- LaCr4Al8 (I4/mmm, tetragonal): DFT-r2SCAN 5d-projected electron count per La site in the occupied bands 2.5, mean energy of the filled lanthanum 5d states measured from the Fermi level -2.55 eV, 4f-projected electron count per La site in the occupied bands 0.2, mean energy of the filled lanthanum 4f states measured from the Fermi level -1.80 eV, 3d-projected electron count per Cr site in the occupied bands 5.1, mean energy of the filled chromium 3d states measured from the Fermi level -2.46 eV
- CaAg2Ge (P4/nmm): DFT-r2SCAN 4d-projected electron count per Ag site in the occupied bands 9.8, mean energy of the filled silver 4d states measured from the Fermi level -4.49 eV, 4s-projected electron count per Ge site in the occupied bands 1.7, mean energy of the filled germanium 4s states measured from the Fermi level -7.91 eV, 4p-projected electron count per Ge site in the occupied bands 3.9, mean energy of the filled germanium 4p states measured from the Fermi level -1.62 eV
- CsCu2NbTe4 (Pna21, orthorhombic): r2SCAN+rVV10 5p-projected electron count per Cs site in the occupied bands 6.0, DOS-weighted average of E − E_VBM over occupied Cs 5p states -8.74 eV, 3d-projected electron count per Cu site in the occupied bands 9.8, DOS-weighted average of E − E_VBM over occupied Cu 3d states -2.50 eV, 4d-projected electron count per Nb site in the occupied bands 4.3, DOS-weighted average of E − E_VBM over occupied Nb 4d states -2.49 eV
- Gd2GeO5 (C2/c, monoclinic): DFT-r2SCAN 4p-projected electron count per Ge site in the occupied bands 1.0, DOS-weighted average of E − E_VBM over occupied Ge 4p states -3.72 eV, 2p-projected electron count per O site in the occupied bands 4.9, DOS-weighted average of E − E_VBM over occupied O 2p states -1.83 eV
- Ba2CuTeS5 (Cmc21, orthorhombic): r2SCAN+rVV10 5p-projected electron count per Ba site in the occupied bands 6.0, DOS-weighted average of E − E_VBM over occupied Ba 5p states -12.18 eV, 3d-projected electron count per Cu site in the occupied bands 9.5, DOS-weighted average of E − E_VBM over occupied Cu 3d states -2.48 eV, 5s-projected electron count per Te site in the occupied bands 1.9, DOS-weighted average of E − E_VBM over occupied Te 5s states -11.62 eV
- Sr5Ge2 (C2/c, monoclinic): DFT-r2SCAN 4s-projected electron count per Ge site in the occupied bands 1.8, mean energy of the filled germanium 4s states measured from the Fermi level -7.73 eV, 4p-projected electron count per Ge site in the occupied bands 4.4, mean energy of the filled germanium 4p states measured from the Fermi level -1.43 eV
- Ni3Rh2Te8 (C2/m, monoclinic): DFT-r2SCAN 3d-projected electron count per Ni site in the occupied bands 8.9, mean energy of the filled nickel 3d states measured from the Fermi level -2.37 eV, 4d-projected electron count per Rh site in the occupied bands 8.4, mean energy of the filled rhodium 4d states measured from the Fermi level -2.85 eV, 5s-projected electron count per Te site in the occupied bands 1.9, mean energy of the filled tellurium 5s states measured from the Fermi level -11.96 eV
- MnRhIr2 (I4/mmm, tetragonal): DFT-r2SCAN 3d-projected electron count per Mn site in the occupied bands 5.6, mean energy of the filled manganese 3d states measured from the Fermi level -2.97 eV, 4d-projected electron count per Rh site in the occupied bands 8.2, mean energy of the filled rhodium 4d states measured from the Fermi level -3.31 eV, 5d-projected electron count per Ir site in the occupied bands 7.9, mean energy of the filled iridium 5d states measured from the Fermi level -3.47 eV
- PuRh2Au (P4/mmm, tetragonal): DFT-r2SCAN 5d-projected electron count per Au site in the occupied bands 9.5, mean energy of the filled gold 5d states measured from the Fermi level -4.87 eV
- CmPN3 (P21, monoclinic): DFT-r2SCAN Cm 6d orbital occupancy per atom 1.4, occupied Cm 6d band center relative to the Fermi level -3.21 eV, Cm 5f orbital occupancy per atom 7.0, occupied Cm 5f band center relative to the Fermi level -2.09 eV, 3p-projected electron count per P site in the occupied bands 1.3, mean energy of the filled phosphorus 3p states measured from the Fermi level -5.94 eV
- RbLuP2S6 (P-1, triclinic): DFT-r2SCAN 3p-projected electron count per S site in the occupied bands 4.6, DOS-weighted average of E − E_VBM over occupied S 3p states -2.07 eV
- SrNiPdAs2 (I4/mmm): DFT-r2SCAN 4p-projected electron count per As site in the occupied bands 3.9, mean energy of the filled arsenic 4p states measured from the Fermi level -3.58 eV